Q: What does r²SCAN+rVV10 give for a freestanding HfO2 membrane with (111) faces and 6 cation layers, derived from the polar oIII polymorph (Pca2_1) (polar axis c, with 1 × (OH⁻ added on the positive face and H⁺ added on the negative face), doped with 2 La for Hf and 1 O vacancy per 45 Å² cell, dopants in the outermost cation layer at the polarization's positive face) (remark: this method missed its lab check)?
A: The segregation energy from the film's middle (negative if favorable) is -1.594 eV per La.

Task: estimate the RPBE//r²SCAN+rVV10 result for the removal of one surface atom as SiF4(g) on α-quartz SiO2(0001) with 9.7 F per nm², after adsorbing 2.8 HF per nm² (1.44 nm² cell) (remark: not checked against measurements; a rebuilt layer, which a real surface needn't reach; an upper bound).
Answer: removal energy (at the easiest site found, with any ligands taken from the surface) 1.70 eV

Q: What does r²SCAN give for interstitial O in amorphous Ga-Zn oxide (Ga:Zn = 2:1) (charge -1, with O bonded to Ga at 2.03 Å, Zn at 2.04 Å, Zn at 2.05 Å, Zn at 2.06 Å) (remark: a learned potential made the glass)?
A: The Bader charge of that O is -1.06 e.

Q: What does ωB97X-D3(BJ) give for the gas-phase proton-transfer reaction Pt(CH3)(OH)(CO)2 + H2O → Pt(OH)2(CO)2 + CH4?
A: The reaction entropy at 298 K and 1 bar is -12.1 J/(mol K) and the zero-point contribution to the reaction enthalpy is 2.9 kJ/mol.

Q: What does r²SCAN give for an O-vacancy defect near the SiO2/Si0.25Ge0.75(001) interface, Si0.25Ge0.75 strain-free (4.0 Å into the amorphous SiO2 from interface 1, at a site bonded to 2 Si) (remark: one site in one model; one charge is only metastable; the same calculation in HSE06 missed its lab check)?
A: The transition level above valence band of Si0.25Ge0.75 (+1/0) is -2.93 eV.

Task: estimate the r²SCAN on r²SCAN+rVV10 geometries result for 2H-MoTe2 (P63/mmc) substitutionally doped with bromine to 4.1×10²⁰ cm⁻³ (1.56% of the tellurium sites) (bulk layered crystal, periodic array of neutral dopants, at the undoped r2SCAN+rVV10 lattice, site symmetry 3m, no spin-orbit coupling) (remark: the same calculation in HSE06 missed its lab check; another form is close in energy, and other methods may prefer it; the sampled k-points may miss some valleys).
Answer: optical effective mass (undoped host with as many electrons in jellium) 0.583 m_e and unscreened plasma energy (undoped host with as many electrons in jellium) 0.979 eV

Q: What does transition-state theory on rev-vdW-DF2//r²SCAN+rVV10 give for the reaction SiCl4 → SiCl3* + Cl* (dissociative adsorption) on bare Cu(111) (0.88 nm² cell) (remark: r2SCAN+rVV10 missed its lab check on barriers)?
A: The log10 of the rate of crossing the barrier in s⁻¹ (from the gas at 1 Torr, per free site, 100 °C) is -4.6, the log10 of the rate of crossing the barrier in s⁻¹ (from the gas at 1 Torr, per free site, 200 °C) is -3.2, the log10 of the rate of crossing the barrier in s⁻¹ (from the gas at 1 Torr, per free site, 300 °C) is -2.2, the log10 of the rate of crossing the barrier in s⁻¹ (from the gas at 1 Torr, per free site, 400 °C) is -1.4, the log10 of the rate constant of crossing the barrier in s⁻¹ (from the adsorbed state, 100 °C) is 2.1 and the log10 of the rate constant of crossing the barrier in s⁻¹ (from the adsorbed state, 200 °C) is 4.4.

Task: estimate the optB88-vdW//rev-vdW-DF2 result for scission of surface-bound RuCl2(CO)3 into surface-bound RuCl2(CO)2 and CO on Ru(0001) predosed with Cl to 3.9 atoms/nm² (1.02 nm² cell) (remark: the same calculation in rev-vdW-DF2 missed its lab check on clean surfaces' barriers; the layer rearranges into a higher form than its reference, and a lower one may exist; the saddle has no imaginary mode on a rigid slab).
Answer: activation barrier from the adsorbed reactant 0.23 eV